First-principles data

r²SCAN + spin-orbit coupling predicts that Rb₂VO₂F₃ (No. 62) has a valence-band spin splitting of 0.00 meV, a coefficient α of the SOC-induced valence-band spin splitting of 0.00 eV Å, a spin splitting of the conduction band of 0.00 meV and a conduction-band spin-splitting constant α of 0.00 eV Å.
r²SCAN + spin-orbit coupling predicts that Lu₂TiO₅ (No. 15) has a valence-band spin splitting of 0.00 meV, a coefficient α of the SOC-induced valence-band spin splitting of 0.00 eV Å, a spin splitting of the conduction band of 0.00 meV and a conduction-band spin-splitting constant α of 0.00 eV Å.